## ZrCo3B2 (P6/mmm), on the lattice of GdCo3B2
DFT-PBEsol results
mean distance to the nearest neighbour: 2.198 Å
mean distance from the Zr site to its 20 nearest neighbours: 2.895 Å

## cubic TiN (Fm-3m), lattice fixed to that of HfN
DFT-PBE results
mean distance to the nearest neighbour: 2.271 Å
mean distance from the Ti site to its 6 nearest neighbours: 2.271 Å

## rhombohedral CrF3 (R-3c), lattice fixed to that of MoF3
DFT-PBEsol results
mean distance to the nearest neighbour: 1.949 Å
mean distance from the Cr site to its 6 nearest neighbours: 1.949 Å

## rhombohedral ordered MgSn0.5Ge0.5O3 (R3), under +2.25% shear between [1-100] and [0001]
DFT (LDA) results
mean distance to the nearest neighbour: 1.938 Å
shortest distance from O to its first shell of neighbours: 1.861 Å
longest distance from O to its first shell of neighbours: 2.217 Å

## SnSi7 (P-4m2), on the lattice of GeSi7
DFT-PBEsol results
mean distance to the nearest neighbour: 2.347 Å
mean distance from the Sn site to its 4 nearest neighbours: 2.494 Å

## RbAgI2 (P-3m1), on the lattice of RbAgBr2
DFT-PBEsol results
mean distance to the nearest neighbour: 3.011 Å
mean distance from the I site to its 3 nearest neighbours: 2.906 Å

## orthorhombic ordered MoS0.5Te1.5 (Imm2), (010) plane strained biaxially by +1%, remaining dimensions unchanged
r2SCAN+rVV10 results
mean distance to the nearest neighbour: 2.625 Å
shortest distance from Te to its first shell of neighbours: 2.705 Å
longest distance from Te to its first shell of neighbours: 2.746 Å

## cubic PtFe (Pm-3m), lattice fixed to that of CoFe
DFT-PBE results
mean distance to the nearest neighbour: 2.461 Å
mean distance from the Pt site to its 8 nearest neighbours: 2.461 Å

## monoclinic Zr4Nb2N3 (C2/m), lattice fixed to that of Ta4Nb2N3
DFT-PBE results
mean distance to the nearest neighbour: 2.148 Å
mean distance from the Zr site to its 3 nearest neighbours: 2.176 Å

## monoclinic ordered NiSi0.25Ge0.75 (Pm), under +3.6% shear between [001] and [010]
DFT-r2SCAN results
mean distance to the nearest neighbour: 2.310 Å
shortest distance from Ge to its first shell of neighbours: 2.320 Å
longest distance from Ge to its first shell of neighbours: 2.854 Å

## tetragonal Al3PAs2 (I-4m2), +2.25% uniaxial deformation along [100], cell otherwise fixed
DFT (LDA) results
mean distance to the nearest neighbour: 2.419 Å
shortest distance from Al to its first shell of neighbours: 2.388 Å
longest distance from Al to its first shell of neighbours: 2.459 Å

## rhombohedral GeSb2SeTe3 (R3m), (0001) plane strained biaxially by +1.6%, remaining dimensions unchanged
rev-vdW-DF2 results
mean distance to the nearest neighbour: 2.974 Å
shortest distance from Se to its first shell of neighbours: 2.876 Å
longest distance from Se to its first shell of neighbours: 2.876 Å

## rhombohedral ordered GaP0.25As0.75 (R3m), -4.5% uniaxial deformation along [0001], cell otherwise fixed
DFT-PBE results
mean distance to the nearest neighbour: 2.396 Å
shortest distance from As to its first shell of neighbours: 2.417 Å
longest distance from As to its first shell of neighbours: 2.445 Å

## orthorhombic ZnGePAs (I212121), +2% uniaxial deformation along [010], cell otherwise fixed
DFT-PBE results
mean distance to the nearest neighbour: 2.419 Å
shortest distance from Ge to its first shell of neighbours: 2.393 Å
longest distance from Ge to its first shell of neighbours: 2.474 Å

## trigonal MoSiC2 (P3m1), (0001) plane strained biaxially by +2.4%, remaining dimensions unchanged
DFT-PBE results
mean distance to the nearest neighbour: 1.969 Å
shortest distance from C to its first shell of neighbours: 1.931 Å
longest distance from C to its first shell of neighbours: 2.131 Å

## orthorhombic ordered CsPbBr1.5I1.5 (Pmm2), lattice fixed to that of Cs2Pb2Cl3I3
DFT-PBE results
mean distance to the nearest neighbour: 3.193 Å
mean distance from the Br site to its 2 nearest neighbours: 2.987 Å

## Al2WHfN4 (P3m1), on the lattice of Cr2WHfN4
DFT-PBEsol results
mean distance to the nearest neighbour: 2.054 Å
mean distance from the Al site to its 6 nearest neighbours: 2.038 Å

## cubic SnV3Ge4 (P-43m), lattice fixed to that of SnSi3Ge4
DFT-PBEsol results
mean distance to the nearest neighbour: 2.434 Å
mean distance from the V site to its 4 nearest neighbours: 2.399 Å

## Ga2SeTe2, sheet, on the lattice of Sc2SeTe2
DFT-PBEsol results
mean distance to the nearest neighbour: 2.736 Å
height between the outermost atoms: 6.313 Å
mean distance from the Ga site to its 6 nearest neighbours: 2.769 Å

## monoclinic WO3 (P21/c), (001) plane strained biaxially by +2%, remaining dimensions unchanged
DFT-PBEsol results
mean distance to the nearest neighbour: 1.811 Å
shortest distance from O to its first shell of neighbours: 1.800 Å
longest distance from O to its first shell of neighbours: 2.101 Å

## rhombohedral ordered In0.5Ga0.5As0.5Sb0.5 (R3m), (0001) plane strained biaxially by +3.6%, remaining dimensions unchanged
DFT-PBE results
mean distance to the nearest neighbour: 2.711 Å
shortest distance from Sb to its first shell of neighbours: 2.722 Å
longest distance from Sb to its first shell of neighbours: 2.841 Å

## trigonal ordered MoSSe0.75Te0.25 (P3m1), (0001) plane strained biaxially by +2.25%, remaining dimensions unchanged
PBE+D3(BJ) results
mean distance to the nearest neighbour: 2.478 Å
shortest distance from S to its first shell of neighbours: 2.417 Å
longest distance from S to its first shell of neighbours: 2.430 Å

## monoclinic La4AgAuCu2Se8 (P2), +3% uniaxial deformation along [010], cell otherwise fixed
DFT-PBEsol results
mean distance to the nearest neighbour: 2.607 Å
shortest distance from Cu to its first shell of neighbours: 2.399 Å
longest distance from Cu to its first shell of neighbours: 2.432 Å

## hexagonal YRu3Si2 (P6/mmm), (10-10) plane strained biaxially by +3%, remaining dimensions unchanged
DFT-PBEsol results
mean distance to the nearest neighbour: 2.574 Å
shortest distance from Si to its first shell of neighbours: 2.450 Å
longest distance from Si to its first shell of neighbours: 2.468 Å

## tetragonal TaMoC2 (P4/mmm), lattice fixed to that of ZrTaC2
DFT-PBEsol results
mean distance to the nearest neighbour: 2.263 Å
mean distance from the Mo site to its 6 nearest neighbours: 2.271 Å

## hexagonal HgS (P63mc), (10-10) plane strained biaxially by -1.5%, remaining dimensions unchanged
DFT-PBEsol results
mean distance to the nearest neighbour: 2.521 Å
shortest distance from S to its first shell of neighbours: 2.521 Å
longest distance from S to its first shell of neighbours: 2.533 Å

## VCrCl6, 2D form, in-plane strain: +1.5%, biaxial
DFT-PBEsol results
mean distance to the nearest neighbour: 2.337 Å
height between the outermost atoms: 2.645 Å
shortest distance from Cr to its first shell of neighbours: 2.334 Å
longest distance from Cr to its first shell of neighbours: 2.334 Å

## orthorhombic ordered CaZr0.5Ti0.5O3 (Pmm2), lattice fixed to that of Pb2ZrTiO6
DFT-PBE results
mean distance to the nearest neighbour: 2.020 Å
mean distance from the Ca site to its 8 nearest neighbours: 2.680 Å

## CoCl2, 2D form, +0.75% uniaxial strain along the shortest lattice vector
DFT-PBEsol results
mean distance to the nearest neighbour: 2.378 Å
height between the outermost atoms: 2.668 Å
shortest distance from Co to its first shell of neighbours: 2.378 Å
longest distance from Co to its first shell of neighbours: 2.387 Å
transverse strain in the plane: -0.769 %

## SrSm (R-3m), on the lattice of CaSm
DFT-PBE results
mean distance to the nearest neighbour: 3.826 Å
mean distance from the Sr site to its 12 nearest neighbours: 3.858 Å

## tetragonal ordered W0.5Mo0.5O3 (P4cc), (001) plane strained biaxially by +1%, remaining dimensions unchanged
DFT-PBEsol results
mean distance to the nearest neighbour: 1.817 Å
shortest distance from O to its first shell of neighbours: 1.716 Å
longest distance from O to its first shell of neighbours: 1.904 Å

## monoclinic ordered Cd0.6Zn0.4S0.6Se0.4 (Cm), under +1.12% shear between [001] and [010]
DFT-PBEsol results
mean distance to the nearest neighbour: 2.407 Å
shortest distance from Se to its first shell of neighbours: 2.434 Å
longest distance from Se to its first shell of neighbours: 2.627 Å